First-principles data

When monoclinic CuInW2O8 (C2/c, no. 15) is calculated with r2SCAN meta-GGA, the ΔE_hull is 0.0 meV/atom, the cohesive energy (E_coh) is 5.75 eV per atom, the density is 8.06 g/cm3 and the formation energy E_f calculated with spin–orbit coupling (SOC) is -1.990 eV per atom.